Calculated properties

r2SCAN (VASP) predicts that Sb_In at the (111) intrinsic stacking fault in cubic InSb (F4̄3m) (charge 0) has a Bader charge of Sb at the site nearest the fault plane of 0.2 e, a shortest antimony–antimony interatomic distance for the site closest to the fault of 2.980 Å, a distance of the Sb atom from its nominal position when occupying the site nearest the fault plane of 0.02 Å, a net atomic charge of Sb from Bader analysis, far from the fault of 0.2 e, a closest Sb–Sb contact distance (site distant from the fault plane) of 2.975 Å and a distance of the Sb atom from its ideal site in the bulk-like region far from the fault of 0.01 Å.
r2SCAN+rVV10 gives one antimony atom on free-standing monolayer 1H-MoS₂ with one molybdenum vacancy (where it lands) a Bader charge of Sb of 1.20 e, a Hirshfeld moment on Sb of 0.07 Bohr magnetons, a net spin moment of 3 Bohr magnetons and a minimum Sb–S distance of 2.42 Å.
r2SCAN predicts that an Sb-atom interstitial in amorphous SiCN:H film material with hydrogen concentration of 39 at.% (charge 0, mean over cells' lowest sites) (remark: the glass is a bond-switching model) has a Bader charge of Sb of 0.31 e and a net spin moment of 1 Bohr magnetons.
r2SCAN+rVV10 gives lone antimony atom on a free-standing one-layer 1H-WS₂ membrane with a small pore of two neighbouring missing S columns (where it lands) a Bader charge of Sb of 0.13 e, a Hirshfeld moment on Sb of 0.28 Bohr magnetons, a net spin moment of 1 Bohr magnetons and a minimum Sb–W distance of 2.72 Å.
r2SCAN gives Sb interstitial in carbon-doped oxide (SiCOH) with CH3:Si = 2:3 (charge 0, mean over cells' lowest sites) (remark: the glass is a bond-switching model) a Bader charge of Sb of 0.43 e and a net spin moment of 1 Bohr magnetons.
r2SCAN+rVV10 predicts that single Sb atom on freestanding 1H-MoSe₂ monolayer with one Se vacancy in the top Se layer (where it lands from below) has a Bader charge of Sb of 0.35 e, a Hirshfeld moment on Sb of 1.63 Bohr magnetons, a net spin moment of 1 Bohr magnetons and a minimum Sb–Se distance of 2.59 Å.
r2SCAN predicts that Sb on As's site at the antiphase boundary on (110) in InAs (F-43m) (after sliding sideways from the ideal structure, charge 0) has a Bader charge of Sb at the site nearest the fault plane of -0.26 e, a nearest-neighbour distance of Sb at the site closest to the fault plane of 2.617 Å, a net atomic charge of Sb from Bader analysis, far from the fault of -0.57 e, a dNN(Sb) far from the fault of 2.782 Å and a defect relaxation volume away from the fault, in the bulk-like region of 11.9 Å^3.
r2SCAN+rVV10 predicts that one antimony atom on an unsupported 1T-PtS₂ monolayer with two sulfur vacancies, one on each side, at the closest possible distance (where it lands) has a Bader charge of Sb of 0.73 e, a Hirshfeld moment on Sb of 0.18 Bohr magnetons, a net spin moment of 1 Bohr magnetons and a minimum Sb–Pt distance of 2.60 Å.
r2SCAN predicts that Sb_i in amorphous Al₂O₃ (charge +1, mean over cells) (remark: a learned potential made the glass) has a Sb Bader charge, transition-state configuration of migration of 0.61 e, a total spin moment at the transition state (TS) of the hop of 0 Bohr magnetons, a d_min(Sb–X), X = any atom, migration saddle point of 2.06 Å and a saddle-point strain energy of the amorphous network during migration of 6.24 eV.
r2SCAN gives Sb_O at the (112̄0) prismatic stacking fault in hexagonal ZnO (P6₃mc) (with a shift of 1/2[1-101], charge -1) a Bader charge of Sb at the site nearest the fault plane of -0.67 e, a nearest-neighbour distance of Sb at the site closest to the fault plane of 2.465 Å, a net atomic charge of Sb from Bader analysis, far from the fault of -0.67 e and a dNN(Sb) far from the fault of 2.441 Å.
r2SCAN predicts that Sb substituting for Ru at the unstable stacking fault for 1/3[11̄00] slip on (0001) in hexagonal Ru (P6₃/mmc) has a Bader charge of Sb at the site nearest the fault plane of 0.34 e, a nearest-neighbour distance of Sb at the site closest to the fault plane of 2.683 Å, a net atomic charge of Sb from Bader analysis, far from the fault of 0.42 e, a dNN(Sb) far from the fault of 2.713 Å and a defect relaxation volume away from the fault, in the bulk-like region of 5.8 Å^3.
r2SCAN predicts that Sb_Cu at the (111) extrinsic stacking fault in cubic Cu (Fm3̄m) has a Bader charge of Sb at the site nearest the fault plane of 0.08 e, a nearest-neighbour distance of Sb at the site closest to the fault plane of 2.606 Å, a net atomic charge of Sb from Bader analysis, far from the fault of 0.08 e, a dNN(Sb) far from the fault of 2.607 Å and a defect relaxation volume away from the fault, in the bulk-like region of 11.6 Å^3.
r2SCAN+rVV10 gives one Sb atom on free-standing monolayer 1H-WSe2 with one W vacancy (where it lands from above) a Bader charge of Sb of 0.85 e, a Hirshfeld moment on Sb of 0.07 Bohr magnetons, a net spin moment of 3 Bohr magnetons and a minimum Sb–Se distance of 2.54 Å.
r2SCAN (VASP) predicts that Sb_P at the (111) intrinsic stacking fault in cubic InP (F4̄3m) (charge 0) has a Bader charge of Sb at the site nearest the fault plane of -0.5 e, a d_min(Sb–In) at the site closest to the fault plane of 2.761 Å, a distance of the Sb atom from its nominal position when occupying the site nearest the fault plane of 0.01 Å, a net atomic charge of Sb from Bader analysis, far from the fault of -0.5 e, a shortest Sb–In bond length far from the fault of 2.759 Å and a distance of the Sb atom from its ideal site in the bulk-like region far from the fault of 0.00 Å.
r2SCAN on r2SCAN+rVV10 geometries gives a Sb atom (in C6H19N3Sb; bonded to 3 N, and to O of the surface) of reacted Sb(NMe2)3 (turned into C6H19N3Sb (with H from the slab, on O)) on α-cristobalite SiO₂(101) with 4.9 Q³ silanols/nm² (coverage 0.61 per nm²) (remark: other products may be lower; less sure, as electrons probably drifted into a level that the hole pulls down) a Q_Bader of Sb (final state, incl. core-hole charge) of 1.94 e and an increase in the adsorbate's Bader electron population with the core hole (an overestimate of the charge transfer) of 0.16.
r2SCAN+rVV10 gives a single Sb adatom on free-standing monolayer h-BN with a six-atom ring vacancy (where it lands) a Bader charge of Sb of 0.62 e, a Hirshfeld moment on Sb of 0.81 Bohr magnetons, a net spin moment of 1 Bohr magnetons and a minimum Sb–N distance of 2.04 Å.
r2SCAN gives Sb_i in amorphous SiO₂ (charge +1, mean over cells' lowest sites) (remark: a learned potential made the glass) a Bader charge of Sb of 0.95 e and a net spin moment of 1.5 Bohr magnetons.
r2SCAN gives antimony on an indium site at an I1-type (0001) stacking fault in hexagonal InN (P6₃mc) (charge 0) (remark: the charge may not stay on the guest) a Bader charge of Sb at the site nearest the fault plane of 2.25 e, a nearest-neighbour distance of Sb at the site closest to the fault plane of 2.029 Å, a net atomic charge of Sb from Bader analysis, far from the fault of 2.26 e, a dNN(Sb) far from the fault of 2.028 Å and a defect relaxation volume away from the fault, in the bulk-like region of 5.0 Å^3.
r2SCAN gives Zr-site Sb (SbZr) in monoclinic ZrO₂ (charge -1, atom: Sb with 7 O at 2.04 to 2.60 Å, part of the defect) a net Bader charge on Sb in the ground state of 2.07 e.
r2SCAN (VASP) gives Sb on Si's site at the intrinsic stacking fault on (111) in Si (Fd-3m) (charge 0, with its carrier, as in a heavily doped crystal) a Bader charge of Sb at the site nearest the fault plane of -0.4 e, a d_min(Sb–Si) at the site closest to the fault plane of 2.565 Å, a distance of the Sb atom from its nominal position when occupying the site nearest the fault plane of 0.00 Å, a net atomic charge of Sb from Bader analysis, far from the fault of -0.4 e, a shortest Sb–Si bond length far from the fault of 2.562 Å and a distance of the Sb atom from its ideal site in the bulk-like region far from the fault of 0.00 Å.
r2SCAN (VASP) predicts that Sb on Ga's site at the antiphase boundary on (110) in GaSb (F-43m) (charge 0) has a Bader charge of Sb at the site nearest the fault plane of 0.0 e, a d_min(Sb–Ga) at the site closest to the fault plane of 2.694 Å, a distance of the Sb atom from its nominal position when occupying the site nearest the fault plane of 0.38 Å, a net atomic charge of Sb from Bader analysis, far from the fault of 0.2 e, a closest Sb–Sb contact distance (site distant from the fault plane) of 2.931 Å and a distance of the Sb atom from its ideal site in the bulk-like region far from the fault of 0.06 Å.
r2SCAN gives Sb replacing Re at the I2 fault, (0001) plane, in hexagonal Re (P6₃/mmc) a Bader charge of Sb at the site nearest the fault plane of 0.10 e, a nearest-neighbour distance of Sb at the site closest to the fault plane of 2.856 Å, a net atomic charge of Sb from Bader analysis, far from the fault of 0.06 e, a dNN(Sb) far from the fault of 2.812 Å and a defect relaxation volume away from the fault, in the bulk-like region of 4.8 Å^3.